compound; space group; case; theory; compression modulus [GPa]; measured
AlCo2Nb; P4/mmm; -; DFT-PBEsol; 211; -
NiAs-type palladium antimonide; -; -; DFT-PBEsol; 122; -
Co2HfSi2; I4/mmm; -; PET-OMAD-S (machine-learned potential); 189; -
rutile SnO2; P42/mnm; at 4 GPa; DFT-PBEsol; 211; SnO2 (rutile, P42/mnm) at ambient pressure: bulk modulus = 212.31 GPa (298 K, adiabatic, Hill average from single-crystal constants, ultrasonic pulse)
MgO2Zn; R-3m; -; DFT-PBEsol; 173; -
niobium monocarbide; P6_3/mmc; -; DFT-PBEsol; 316; NbC (Fm-3m): bulk modulus = 296 GPa
Cs3F4Rb; Pm-3m; -; PET-OMAD-S (machine-learned potential); 24; -
Mg4AgPd3Sb4; P-43m; -; PET-OMAD-S (machine-learned potential); 78; -